Calculated properties

iridium (Fm-3m), Mo_Ir center; RPBE on r2SCAN geometries (remark: not checked against measurements); E_sol(Mo) vs. bulk Mo: -1.23 eV
HfN (Fm-3m), Ag on N's site, rich limits set by the pure elements or spontaneous vacancies, ignoring other compounds; PBEsol on r2SCAN geometries (remark: not checked against measurements); solution energy of Ag under Hf-rich conditions, relative to bulk Ag: 5.29 eV; solution energy of Ag under N-rich conditions, relative to bulk Ag: 7.19 eV
ZrN (Fm-3m), Al on Zr's site; optB86b-vdW on r2SCAN geometries (remark: not checked against measurements); solution energy of Al relative to bulk Al and bulk Zr: 2.42 eV
nickel monosilicide (Pnma), Co_Ni center, rich limits from the elemental reference phases or the onset of spontaneous vacancy formation, neglecting secondary compound phases; r2SCAN (remark: not checked against measurements); solution energy of Co under Ni-rich conditions, relative to bulk Co: -0.03 eV; solution energy of Co under Si-rich conditions, relative to bulk Co: -0.97 eV
Ru interstitial in a-Si4O5N2, charge state q = +3, electron chemical potential at midgap, average over the cells' most stable sites; PBEsol on r2SCAN geometries (remark: not checked against measurements; a learned potential made the glass); incorporation energy with respect to bulk Ru: 8.73 eV; incorporation energy relative to an isolated Ru atom: 0.96 eV
copper (Fm-3m), Ir_Cu center; RPBE on r2SCAN geometries (remark: not checked against measurements); E_sol(Ir) vs. bulk Ir: 0.33 eV
Ti2AlC (P63/mmc), Ag_i center; r2SCAN (remark: not checked against measurements); E_sol(Ag) vs. bulk Ag: 1.23 eV
TiTaN2 (I41/amd), Mo_Ta center, ordered alloy; optB86b-vdW on r2SCAN geometries (remark: not checked against measurements); solution energy of Mo relative to bulk Mo and bulk Ta: 1.60 eV
organosilicate glass (SiCOH) with two methyl groups to three Si (modelled as Si27C18O45H54), one HCl molecule, at one cell's lowest site, centred 2.92 Å from the nearest atom of the undisturbed glass, closest contact H to O 1.91 Å; rev-vdW-DF2 on r2SCAN+rVV10 geometries (remark: not checked against measurements; the glass is a bond-switching model); gas insertion energy E_ins (w.r.t. the free gas, negative for binding): -0.41 eV
glassy Ta3N5, one H2O molecule, most stable location in one simulation box, center-to-nearest-atom distance in undisturbed glass: 2.43 Å, shortest contact: H···N 1.54 Å; r2SCAN on r2SCAN+rVV10 geometries (remark: not checked against measurements; a learned potential made the glass; for the intact gas, which may also react with the glass); gas insertion energy E_ins (w.r.t. the free gas, negative for binding): -1.16 eV
compacted amorphous SiO2, one H2O molecule, most stable location in one simulation box, center-to-nearest-atom distance in undisturbed glass: 1.6 Å, shortest contact: H···O 1.64 Å; r2SCAN+rVV10 (remark: not checked against measurements; the glass is a bond-switching model); gas insertion energy E_ins (w.r.t. the free gas, negative for binding): -0.69 eV; zero-point correction to the dissolution energy: 0.15 eV
Ru2Al3 (I4/mmm), F_i center, F absorbed from F2 gas into its preferred site, coordinated to 3 Al and 1 Ru; PBEsol on rescaled r2SCAN geometries (remark: not checked against measurements); solution energy without ZPE correction: -0.19 eV; heat of solution with the ZPE correction calculated in r2SCAN: -0.17 eV
amorphous SiC:H dielectric whose H atomic fraction is 42% (represented by Si40C44H60), one Kr atom, most stable location in one simulation box, center-to-nearest-atom distance in undisturbed glass: 2.44 Å, shortest contact: Kr···H 2.59 Å; r2SCAN+rVV10 (remark: not checked against measurements; the glass is a bond-switching model); gas insertion energy E_ins (w.r.t. the free gas, negative for binding): -0.08 eV; zero-point correction to the dissolution energy: 0.01 eV
tantalum disilicide (P6222), Mn_Si center, rich limits from the elemental reference phases or the onset of spontaneous vacancy formation, neglecting secondary compound phases; RPBE on r2SCAN geometries (remark: not checked against measurements); solution energy of Mn under Ta-rich conditions, relative to bulk Mn: 0.26 eV; solution energy of Mn under Si-rich conditions, relative to bulk Mn: 0.93 eV
Ga dissolved interstitially in low-k organosilicate glass (SiCOH) with two CH3 groups for every three Si, charge state q = +1, electron chemical potential at midgap, average over the cells' most stable sites; PBEsol on r2SCAN geometries (remark: not checked against measurements; the glass is a bond-switching model); incorporation energy with respect to bulk Ga: 1.35 eV; incorporation energy relative to an isolated Ga atom: -1.72 eV
excess La atom in a SiC:H dielectric with 42% H, charge state q = +3, electron chemical potential at midgap, average over the cells' most stable sites; DD-PBE0 on r2SCAN geometries (remark: not checked against measurements; the glass is a bond-switching model); incorporation energy relative to an isolated La atom: -0.85 eV
organosilica glass (SiCOH) with Si:CH3 = 3:1 (model composition Si30C10O55H30), one CO2 molecule, most stable location in one simulation box, center-to-nearest-atom distance in undisturbed glass: 3.04 Å, shortest contact: O···H 2.82 Å; r2SCAN on r2SCAN+rVV10 geometries (remark: not checked against measurements; the glass is a bond-switching model); gas insertion energy E_ins (w.r.t. the free gas, negative for binding): -0.20 eV
Cd interstitial in a-SiO2, charge state q = +2, electron chemical potential at midgap, average over the cells' most stable sites; HSE06 on r2SCAN geometries (remark: not checked against measurements; a learned potential made the glass); incorporation energy relative to an isolated Cd atom: 1.74 eV
Nb (Im-3m), interstitial Si; PBEsol on r2SCAN geometries (remark: not checked against measurements); E_sol(Si) vs. bulk Si: 1.64 eV
organosilicate glass (SiCOH) with 25% of the bridging O atoms replaced by CH2 (Si32C16O48H32 supercell), one He atom, most stable location in one simulation box, center-to-nearest-atom distance in undisturbed glass: 3.18 Å, shortest contact: He···O 3.17 Å; rev-vdW-DF2 on r2SCAN+rVV10 geometries (remark: not checked against measurements; the glass is a bond-switching model); gas insertion energy E_ins (w.r.t. the free gas, negative for binding): -0.04 eV
an extra Cs atom in fluorosilicate glass (SiOF) with 7% F, charge +1, Fermi level at mid-gap, mean over cells' lowest sites; r2SCAN (remark: not checked against measurements; the glass is a bond-switching model); incorporation energy with respect to bulk Cs: -2.86 eV; incorporation energy relative to an isolated Cs atom: -3.53 eV
nickel monoaluminide (Pm-3m), Co_Ni center; optB86b-vdW on r2SCAN geometries (remark: not checked against measurements); solution energy of Co relative to bulk Co and bulk Ni: 0.21 eV
Ga interstitial in a-TaN, starting positions at the largest voids, after relaxation, mean over sites; RPBE on r2SCAN geometries (remark: not checked against measurements; a learned potential made the glass; the glass settled further at some sites); incorporation energy with respect to bulk Ga: 1.42 eV
Ni2Si (Pnma), C trapped at a vacancy of Ni, the lowest of the inequivalent Ni sites, C next to 3 Ni and 3 Si, including the vacancy's formation, C taken from CH4 with release of H2, removed Ni referred to the pure element; r2SCAN (remark: not checked against measurements); solution energy without ZPE correction: 4.97 eV; E_sol (with ZPE): 4.40 eV